Simulation summary

Ta2Re2Co3 (P6/mmm) | r2SCAN | cell volume per atom 14 Å3/atom
Ag2CdGeSeS3 (Pmn21) | r2SCAN | cell volume per atom 24 Å3/atom
Ta5B3 (I4/mcm) | PBE | cell volume per atom 13 Å3/atom
Ba2CdO3 (Pnma) | r2SCAN | cell volume per atom 18 Å3/atom
La3SmAl2 (Pmc21) | r2SCAN | cell volume per atom 30 Å3/atom
GaGe2Br7 (P-1) | r2SCAN+D4 | cell volume per atom 33 Å3/atom
Li9Si2 (R-3m) | PBE | cell volume per atom 15 Å3/atom
PbCuF4 (R-3) | PBE | cell volume per atom 18 Å3/atom